DFT results

Calculations on TiAgZn₆ [P4/mmm] with DFT-HSE06 yield a computed band gap of 0.00 eV. With DFT-PBEsol, we obtain for NaCuMnTeSe [P3m1] an a of 4.163 angstrom, a cell parameter along the c axis of 22.30 angstrom, a ρ_calc of 5.180 g/cm3 and a mean nearest-neighbour (NN) spacing of 2.643 angstrom.